DFT results

Ca3MnN3 [Cmcm, #63] by r²SCAN => 1D u_rms(Ca) at 0 K 0.047 Å, 1D u_rms(Mn) at 0 K 0.038 Å, 1D u_rms(N) at 0 K 0.059 Å
hexagonal Ge2Sb2Te5 [P-3m1] by r2SCAN+rVV10 => 1D u_rms(Ge) at 0 K 0.050 Å, 1D u_rms(Sb) at 0 K 0.044 Å, 1D u_rms(Te) at 0 K 0.042 Å
Ca2PF [Pmmn, #59] by r²SCAN => 1D u_rms(Ca) at 0 K 0.051 Å, 1D u_rms(P) at 0 K 0.053 Å, 1D u_rms(F) at 0 K 0.065 Å
MgFe2SnO6 [R3] by r2SCAN+U => 1D u_rms(Mg) at 0 K 0.049 Å, 1D u_rms(Fe) at 0 K 0.038 Å, 1D u_rms(Sn) at 0 K 0.030 Å, 1D u_rms(O) at 0 K 0.052 Å
Fe2P2O7 [P21/c] by r2SCAN+U => 1D u_rms(Fe) at 0 K 0.044 Å, 1D u_rms(P) at 0 K 0.040 Å, 1D u_rms(O) at 0 K 0.060 Å
KMnPO3F3 [P21/c] by r2SCAN+U => 1D u_rms(K) at 0 K 0.063 Å, 1D u_rms(Mn) at 0 K 0.042 Å, 1D u_rms(P) at 0 K 0.043 Å, 1D u_rms(O) at 0 K 0.062 Å, 1D u_rms(F) at 0 K 0.066 Å
Ti6Ge5 [Ibam, #72] by r²SCAN => 1D u_rms(Ti) at 0 K 0.043 Å, 1D u_rms(Ge) at 0 K 0.039 Å
MgPt5P [P4/mmm, #123] by r²SCAN => 1D u_rms(Mg) at 0 K 0.053 Å, 1D u_rms(Pt) at 0 K 0.029 Å, 1D u_rms(P) at 0 K 0.045 Å
Cs4RuO4 [C2/m, #12] by r2SCAN+rVV10 => 1D u_rms(Cs) at 0 K 0.046 Å, 1D u_rms(Ru) at 0 K 0.038 Å, 1D u_rms(O) at 0 K 0.072 Å
Ba2Ca2BiSbO [I4mm, #107] by r2SCAN+rVV10 => 1D u_rms(Ba) at 0 K 0.040 Å, 1D u_rms(Ca) at 0 K 0.052 Å, 1D u_rms(Bi) at 0 K 0.035 Å, 1D u_rms(Sb) at 0 K 0.039 Å, 1D u_rms(O) at 0 K 0.067 Å
CsBiZnTe3 [Cmcm, #63] by r2SCAN+rVV10 => 1D u_rms(Cs) at 0 K 0.051 Å, 1D u_rms(Bi) at 0 K 0.039 Å, 1D u_rms(Zn) at 0 K 0.052 Å, 1D u_rms(Te) at 0 K 0.042 Å
RhSb3S8 [R-3m] by r2SCAN+rVV10 => 1D u_rms(Rh) at 0 K 0.035 Å, 1D u_rms(Sb) at 0 K 0.039 Å, 1D u_rms(S) at 0 K 0.054 Å
Mg2Ni3O8 [C2/m, #12] by r2SCAN+U => 1D u_rms(Mg) at 0 K 0.051 Å, 1D u_rms(Ni) at 0 K 0.033 Å, 1D u_rms(O) at 0 K 0.051 Å
MgGa2Te2Se2 [P1] by r2SCAN+rVV10 => 1D u_rms(Mg) at 0 K 0.062 Å, 1D u_rms(Ga) at 0 K 0.046 Å, 1D u_rms(Te) at 0 K 0.041 Å, 1D u_rms(Se) at 0 K 0.046 Å
CaInBr3 [Cmcm, #63] by r2SCAN+rVV10 => 1D u_rms(Ca) at 0 K 0.056 Å, 1D u_rms(In) at 0 K 0.063 Å, 1D u_rms(Br) at 0 K 0.056 Å
BaMgMnTe3 [Cmcm, #63] by r2SCAN+rVV10 => 1D u_rms(Ba) at 0 K 0.044 Å, 1D u_rms(Mg) at 0 K 0.070 Å, 1D u_rms(Mn) at 0 K 0.051 Å, 1D u_rms(Te) at 0 K 0.042 Å
In3(PO4)2 [I-43d, #220] by r²SCAN => 1D u_rms(In) at 0 K 0.045 Å, 1D u_rms(P) at 0 K 0.042 Å, 1D u_rms(O) at 0 K 0.063 Å
Mg9Si5 [P63/m] by r²SCAN => 1D u_rms(Mg) at 0 K 0.062 Å, 1D u_rms(Si) at 0 K 0.055 Å
NaMg2(SO3)2(OH)·H2O [P-1, #2] by r2SCAN+rVV10 => 1D u_rms(Na) at 0 K 0.075 Å, 1D u_rms(Mg) at 0 K 0.052 Å, 1D u_rms(H) at 0 K 0.132 Å, 1D u_rms(S) at 0 K 0.047 Å, 1D u_rms(O) at 0 K 0.064 Å
SrHfWO6 [P-31c, #163] by r²SCAN => 1D u_rms(Sr) at 0 K 0.043 Å, 1D u_rms(Hf) at 0 K 0.032 Å, 1D u_rms(W) at 0 K 0.030 Å, 1D u_rms(O) at 0 K 0.057 Å
Ba2Sr2P2O [I4/mmm, #139] by r2SCAN+rVV10 => 1D u_rms(Ba) at 0 K 0.044 Å, 1D u_rms(Sr) at 0 K 0.045 Å, 1D u_rms(P) at 0 K 0.058 Å, 1D u_rms(O) at 0 K 0.066 Å
Sc3In3ZrSe8 [R-3m, #166] by r2SCAN+rVV10 => 1D u_rms(Sc) at 0 K 0.048 Å, 1D u_rms(In) at 0 K 0.055 Å, 1D u_rms(Zr) at 0 K 0.041 Å, 1D u_rms(Se) at 0 K 0.043 Å
NaTl2CrF6 [Fm-3m, #225] by r2SCAN+U => 1D u_rms(Na) at 0 K 0.063 Å, 1D u_rms(Tl) at 0 K 0.043 Å, 1D u_rms(Cr) at 0 K 0.041 Å, 1D u_rms(F) at 0 K 0.070 Å
Gadox (Gd2O2S) by r²SCAN => 1D u_rms(Gd) at 0 K 0.030 Å, 1D u_rms(O) at 0 K 0.054 Å, 1D u_rms(S) at 0 K 0.049 Å
CoNi4 [R-3m, #166] by r²SCAN => 1D u_rms(Co) at 0 K 0.040 Å, 1D u_rms(Ni) at 0 K 0.039 Å
SrBr2 [Pnma, #62] by r2SCAN+rVV10 => 1D u_rms(Sr) at 0 K 0.048 Å, 1D u_rms(Br) at 0 K 0.051 Å
manganotantalite (MnTa2O6) by r2SCAN+U => 1D u_rms(Mn) at 0 K 0.043 Å, 1D u_rms(Ta) at 0 K 0.027 Å, 1D u_rms(O) at 0 K 0.054 Å
Ca2N [R-3m, #166] by r2SCAN+rVV10 => 1D u_rms(Ca) at 0 K 0.050 Å, 1D u_rms(N) at 0 K 0.063 Å
YMnGeO5 [P-1] by r2SCAN+U => 1D u_rms(Y) at 0 K 0.037 Å, 1D u_rms(Mn) at 0 K 0.038 Å, 1D u_rms(Ge) at 0 K 0.035 Å, 1D u_rms(O) at 0 K 0.056 Å
Cu(SCN)2 [P-1] by r2SCAN+rVV10 => 1D u_rms(Cu) at 0 K 0.056 Å, 1D u_rms(C) at 0 K 0.068 Å, 1D u_rms(N) at 0 K 0.075 Å, 1D u_rms(S) at 0 K 0.064 Å
kagome FeSn by r²SCAN => 1D u_rms(Fe) at 0 K 0.042 Å, 1D u_rms(Sn) at 0 K 0.038 Å
InSbO4 [Cmmm, #65] by r²SCAN => 1D u_rms(In) at 0 K 0.032 Å, 1D u_rms(Sb) at 0 K 0.029 Å, 1D u_rms(O) at 0 K 0.055 Å